When W2MoSi6 (tungsten molybdenum silicide) (C2/m) (uniaxial strain ∥ [100]: +0.75%) is calculated with PBEsol, the lattice constant a is 8.514 Å, the cell parameter along the b axis is 3.194 Å, the unit cell dimension c is 9.608 Å, the volumetric mass density is 8.694 g/cm3, the ⟨dNN⟩ is 2.601 Å and the d_min(Si–first shell) is 2.599 Å.
When MgZn3O4 (magnesium zinc oxide) (Imm2) is calculated with PBEsol, the lattice constant a is 3.444 Å, the cell parameter along the b axis is 8.803 Å, the unit cell dimension c is 5.954 Å, the volumetric mass density is 5.233 g/cm3 and the ⟨dNN⟩ is 1.980 Å.